Calculated properties

Formula  Case  Functional  Remark  Result
one substitutional palladium atom on the molybdenum sublattice 1.2 Å below the hexagonal MoSi2(10-11) surface terminated by silicon  -  RPBE on rescaled rev-vdW-DF2 geometries  the same calculation in rev-vdW-DF2 missed its lab check on pure metals  formation energy of substitutional Pd on the Mo site (referenced to the elemental solids) 0.50 eV; segregation energy E_seg with respect to the same type of site at a depth of 4.6 Å (negative if this site is favoured) -0.87 eV
Ir in place of one Ti atom 2.8 Å below the Si/Ti-terminated C54-TiSi2(131) surface  axes a < b < c  BEEF-vdW on rescaled rev-vdW-DF2 geometries  the same calculation in rev-vdW-DF2 missed its lab check on pure metals  formation energy of substitutional Ir on the Ti site (referenced to the elemental solids) 0.73 eV; segregation energy E_seg with respect to the same type of site at a depth of 4.6 Å (negative if this site is favoured) 0.30 eV
zinc incorporated substitutionally at one lattice site 3.4 Å into ferromagnetic nickel from its (100) surface  -  RPBE on rescaled rev-vdW-DF2 geometries  the same calculation in rev-vdW-DF2 missed its lab check on pure metals  incorporation energy of Zn in place of Ni with respect to crystalline Zn and ferromagnetic crystalline Ni -0.37 eV; segregation energy E_seg with respect to the same type of site at a depth of 5.2 Å (negative if this site is favoured) 0.03 eV
P in place of one Ru atom 0.3 Å below the Ru(10-11) surface  -  RPBE on rescaled rev-vdW-DF2 geometries  the same calculation in rev-vdW-DF2 missed its lab check on pure metals  energy change on replacing one ruthenium atom with phosphorus drawn from gaseous PH3 less 3/2 H2, the removed atom going to solid ruthenium -1.17 eV; segregation energy E_seg with respect to the same type of site at a depth of 4.4 Å (negative if this site is favoured) -1.82 eV
single Al_N substitution 4.3 Å below the (100) surface of TiN  -  rev-vdW-DF2  this method missed its lab check on pure metals; run without spin, though it may be magnetic  Al-for-N substitution energy vs. solid Al (Al source) and NH3(g) less 3/2 H2 (N sink) 8.08 eV
Co/Si-terminated CoSi2(110) with one outermost Co atom replaced by Ga  -  r2SCAN+rVV10 on rescaled rev-vdW-DF2 geometries  the same calculation in rev-vdW-DF2 missed its lab check on pure metals  substitution energy of Ga for Co (Ga referenced to gas-phase GaH3 minus 3/2 H2, Co to ferromagnetic bulk Co) -1.19 eV; segregation energy E_seg with respect to the same type of site at a depth of 3.8 Å (negative if this site is favoured) -1.85 eV